Simulation summary

| Formula | Space group | Functional | Bulk elastic modulus [GPa] | experiment |
|---|---|---|---|---|
| Pd₅Ni₂Sb | I4/mmm | PET-OMat-S (machine-learned potential) | 158 | - |
| CaZnV₂O₇ | C2 | PET-OMAD-S (machine-learned potential) | 88 | - |
| Cd₃Hg₄STe₆ | R3m | PET-OMAD-S (machine-learned potential) | 42 | - |
| ordered Cd₀.₆Zn₀.₄Te | I4̄m2 | Stillinger-Weber (force field) | 47 | - |
| SbCr₂AlO₆ | R3 | PBEsol | 193 | - |
| Co2Ag2Cu3 | I4mm | EAM (force field) | 128 | - |
| MnGeSe₄ | C2/m | r2SCAN+rVV10 | 37 | - |
| BaLa₂Se₃ | P3̄m1 | r2SCAN | 59 | - |
| Sc3Tl | Pm-3m | r2SCAN | 64 | - |
| YC2 | C2/m | PET-OMat-S (machine-learned potential) | 92 | - |
| InSbS | C2/m | r2SCAN+D3(BJ) | 19 | - |
| NaRhS₂ | R3m | PBEsol | 73 | - |
| La₃Au₃AsP₂H₃ | R3 | PBEsol | 93 | - |
| Zr4MoC4 | I4/m | PET-OMat-S (machine-learned potential) | 194 | - |
| Al2SeS | P-6m2 | LDA | 34 | - |
| NaTl2TaSe4 | I-42m | PBEsol | 25 | - |
| MgGaScSe₂STe | P1 | PET-MAD-S 1.6 (machine-learned potential) | 32 | - |
| C₇H₅P | Pc | rVV10 | 9 | - |
| Ga₄NP₂Sb | Pmm2 | PET-MAD-S 1.6 (machine-learned potential) | 84 | - |
| nickel germanate | Fd3̄m | PBEsol | 206 | bulk modulus 203 GPa |
| MgZn₄S₄Se | Imm2 | PET-MAD-S 1.6 (machine-learned potential) | 69 | - |
| YGa12 | Fm-3m | r2SCAN | 60 | - |
| Ni5CdAs | P4/mmm | PET-OMat-S (machine-learned potential) | 151 | - |
| Fe₂Pt₃Ni₂ | R3m | EAM (force field) | 186 | - |